Computed values

Task: estimate the r²SCAN+rVV10 result for HgGaPaBr6 (space group P-31c).
Answer: Pa–Br nearest-neighbor distance 2.72 angstrom, Ga–Br nearest-neighbor distance 3.03 angstrom and Hg–Br nearest-neighbor distance 3.40 angstrom